BaS2Te (space group P-42_1m) by GGA-PBEsol (remark: doubtful: the cell and its end members may not have kept one structure) → enthalpy of mixing ΔH_mix from the P-421m end members BaTe3 and BaS3 -59.77 meV atom⁻¹
BaSTe2 (space group P-42_1m) by GGA-PBEsol (remark: doubtful: the cell and its end members may not have kept one structure) → enthalpy of mixing ΔH_mix from the P-421m end members BaTe3 and BaS3 141.7 meV atom⁻¹